Crystal & Symmetry & Case & Method & Remark & Result \\
\hline
HfRu$_{2}$Si$_{2}$ & I4/mmm, No. 139 & $\mathrm{Ge_{Si}}$, 1 in every 10 substituted & HSE12s & - & near-Fermi-level density of states (DOS, window half-width ≈ 0.4 eV) 0.262 states/eV per atom \\
Sc$_{4}$AsBi$_{3}$ & Cmmm, No. 65 & - & v2-sregTM & - & near-Fermi-level density of states (DOS, window half-width ≈ 0.4 eV) 0.236 states/eV per atom \\
Cu$_{2}$ZnSnO$_{4}$ & Pmm2, No. 25 & $\mathrm{Ga_{Zn}}$, 1 in every 4 substituted & rVV10 & doubtful: the cells may be in different spin or electronic states, so their differences needn't come from the stated change & near-Fermi-level density of states (DOS, window half-width ≈ 0.4 eV) 0.266 states/eV per atom; net magnetic moment of the simulation cell (spin only) 0.000 Bohr magnetons \\
Ni$_{12}$AlAgCu$_{2}$ & P-1, No. 2 & - & r2SCAN+rVV10 & - & near-Fermi-level density of states (DOS, window half-width ≈ 0.4 eV) 0.944 states/eV per atom; near-E$_{F}$ spin polarization -62.47 %; largest atomic spin magnetic moment 0.698 Bohr magnetons \\
BaY3Ru & P63/mmc & neutral Y vacancy, 30-atom cell & GGA-PBEsol & - & near-Fermi-level density of states (DOS, window half-width ≈ 0.4 eV) 0.963 states/eV per atom \\
MnAuGa2 & Pmma & - & HSE06 hybrid DFT & - & near-Fermi-level density of states (DOS, window half-width ≈ 0.4 eV) 0.305 states/eV per atom; near-E$_{F}$ spin polarization -19.35 %; largest atomic spin magnetic moment 3.738 Bohr magnetons \\
W2Si3Ge & Amm2 & - & r2SCAN meta-GGA & - & near-Fermi-level density of states (DOS, window half-width ≈ 0.4 eV) 0.328 states/eV per atom \\
ZrNi$_{4}$P$_{2}$ & P4$_{2}$/mnm, No. 136 & $\mathrm{Nb_{Zr}}$, 1 in every 4 substituted & MGGAC & doubtful: the average over energy may be far from the value at the Fermi level itself, and can even change the other way & near-Fermi-level density of states (DOS, window half-width ≈ 0.4 eV) 0.693 states/eV per atom \\